First-principles data

Li adatom defect on a suspended 1T-HfS2 monolayer by rev-vdW-DF2 (remark: depends on the cell's size; not checked against measurements) -> binding energy of the free neutral atom to the sheet (positive if bound) 2.87 eV
H interstitial inside the layer of free-standing monolayer 1T-HfSe2 by HSE06 (remark: depends on the cell's size; the same atoms are lower as another defect; not checked against measurements) -> binding energy of the free neutral atom to the sheet (positive if bound) 0.56 eV
interstitial W inside the layer in free-standing monolayer 2H-MoS2 by r2SCAN+rVV10 (remark: the same atoms are lower as another defect; not checked against measurements) -> binding energy of the free neutral atom to the sheet (positive if bound) 3.49 eV
an adatom of Ni on free-standing monolayer WS2 (2H) under 4% biaxial tension by HSE06 (remark: not checked against measurements) -> binding energy of the free neutral atom to the sheet (positive if bound) 1.80 eV
platinum interstitial embedded in the layer of an unsupported 2H-MoTe2 monolayer by r2SCAN+rVV10 (remark: not checked against measurements) -> binding energy of the free neutral atom to the sheet (positive if bound) 4.16 eV